Computed values

With r2SCAN meta-GGA, we obtain for monoclinic Ca5Y2O8 [C2/m] a cell volume per atom of 14.7 A^3/atom.
With r2SCAN meta-GGA, we obtain for a (211)-oriented tetragonal CuHg2Ga surface [I4/mcm] a surface energy per unit area of 0.50 J m⁻².
With r2SCAN+rVV10, we obtain for triclinic In2AsO4I [P-1] a G of 13 GPa and an elastic modulus of 33 GPa.
With r2SCAN meta-GGA, we obtain for orthorhombic PdBi3 [Ccce] a ΔEf of -0.11 eV per atom.